Computed values

PET-MAD-S 1.6+D3(BJ) (machine-learned potential) run on GeSiO4 (Cmmm), (010)-oriented surface, 9.2 Å slab finished: surface formation energy = 1.59 J m⁻²
DFT-LDA run on TiO2-II, (001)-oriented surface, 7.3 Å slab (remark: doubtful: it includes the strain energy of another functional's geometry) finished: surface formation energy = 1.56 J m⁻²; vs lab value: TiO2 (rutile, P42/mnm): mean surface energy 2.2 J/m² (surface enthalpy)
PW91 run on Cu3Ga (P63/mmc), (0001)-oriented surface, 4.3 Å slab finished: surface formation energy = 1.31 J m⁻²
DFT-LDA run on Ga3P2As (Imm2), (010) surface, 11.7 Å film finished: surface formation energy = 0.98 J m⁻²
DFT (r2SCAN) run on Li5TlIn (R3m), (11-20)-oriented surface, 6.8 Å slab (remark: doubtful: it includes the strain energy of another functional's geometry) finished: surface formation energy = 0.74 J m⁻²
r2SCAN+SOC run on ReSTe (F-43m), (001)-oriented surface, 15.0 Å slab (remark: doubtful: it includes the strain energy of another functional's geometry) finished: surface formation energy = 0.53 J m⁻²
PBE+D2 run on rutile-type RuO2, (001)-oriented surface, 6.2 Å slab (remark: doubtful: it includes the strain energy of another functional's geometry) finished: surface formation energy = 2.16 J m⁻²
PET-OMat-S (machine-learned potential) run on SrBaH4 (P4/mmm), (101)-oriented surface, 10.6 Å slab finished: surface formation energy = 0.26 J m⁻²
r2SCAN+rVV10 run on hexagonal close-packed Ir, (10-10)-oriented surface, 11.9 Å slab (remark: doubtful: it includes the strain energy of another functional's geometry) finished: surface formation energy = 2.88 J m⁻²
r2SCAN+SOC run on LaAg2 (Imma), (110)-oriented surface, 10.0 Å slab (remark: doubtful: it includes the strain energy of another functional's geometry) finished: surface formation energy = 1.01 J m⁻²
PET-OMat-S (machine-learned potential) run on Sr3GaN3 (P63/m), (0001) surface, 13.4 Å film finished: surface formation energy = 0.47 J m⁻²
DFT-LDA run on orthorhombic TiNiSi (Pnma), (010) surface, 7.3 Å film (remark: doubtful: it includes the strain energy of another functional's geometry) finished: surface formation energy = 3.04 J m⁻²
DFT (PBE) run on NiAs-type AuSn, (10-10)-oriented surface, 18.8 Å slab (remark: doubtful: it includes the strain energy of another functional's geometry) finished: surface formation energy = 0.51 J m⁻²
DFT (r2SCAN) run on Sc2O3 (C2/m), (100)-oriented surface, 16.9 Å slab finished: surface formation energy = 1.19 J m⁻²
SCAN run on AlSb, (110)-oriented surface, 6.6 Å slab (remark: doubtful: it includes the strain energy of another functional's geometry) finished: surface formation energy = 0.72 J m⁻²
DFT (r2SCAN) run on GaAlSb2 (R3m), (11-20) surface, 4.4 Å film (remark: doubtful: it includes the strain energy of another functional's geometry) finished: surface formation energy = 0.50 J m⁻²
DFT (PBEsol) run on hexagonal close-packed Y, (10-10)-oriented surface, 12.5 Å slab finished: surface formation energy = 1.06 J m⁻²
DFT (PBE) run on HfSnO4 (Cmmm), (100) surface, 10.3 Å film finished: surface formation energy = 0.96 J m⁻²
SevenNet-0 (machine-learned potential) run on PbSnSe2 (P4/nmm), (100)-oriented surface, 8.7 Å slab finished: surface formation energy = 0.18 J m⁻²
PBEsol+D3 run on tetragonal SnP, (110)-oriented surface, 10.8 Å slab (remark: doubtful: it includes the strain energy of another functional's geometry) finished: surface formation energy = 0.85 J m⁻²
DFT (PBE) run on YNbO4 (P21), (001)-oriented surface, 10.6 Å slab (remark: doubtful: it includes the strain energy of another functional's geometry) finished: surface formation energy = 1.72 J m⁻²
DFT (PBE) run on ZrVSi (P4/nmm), (100)-oriented surface, 3.7 Å slab finished: surface formation energy = 2.40 J m⁻²
DFT (PBE) run on SrCa3O4 (R-3m), (11-20) surface, 6.9 Å film (remark: doubtful: it includes the strain energy of another functional's geometry) finished: surface formation energy = 1.31 J m⁻²
PET-MAD-S 1.6 (machine-learned potential) run on NbP (I41md), (110)-oriented surface, 10.5 Å slab finished: surface formation energy = 2.21 J m⁻²